Calculations on Ca replacing Hf adjacent to Cu in an interstitial position in m-hafnia (charge 0, spin 1/2, about C1 symmetry, nucleus: O with 1 Cu at 1.93 Å and 3 Hf at 2.14 to 2.21 Å, 1.93 Å from the atom with the most spin) with PBEsol on HSE06 geometries yield a Fermi contact hyperfine coupling a$_{iso}$ of ¹⁷O of -26.7 MHz, a ¹⁷O dipolar hyperfine coupling T (A∥ = a$_{iso}$ + 2T) of -17.9 MHz, a quadrupolar coupling constant χ of oxygen-17 of -3.34 MHz and a net unpaired spin inside the atomic Voronoi polyhedron of 0.106 electrons.

Calculations on the band of the W-F stretch of F bonded to W (mixed with the bend of OH bonded to two Zn; the lower in wavenumber of 2 such; one mode per cell) at the reacting site before the step O-H* + O-WF5* → (O)2WF4* + HF (earlier: WF6 binds at O-H and loses F as HF) on amorphous InGaZnO4 with 6.9 OH per nm² (1.2 nm² cell) with rev-vdW-DF2 (remark: such values missed their lab check in r2SCAN+rVV10; one small patch, and a learned potential made the glass) yield a band position (harmonic approximation) of 593 1/cm.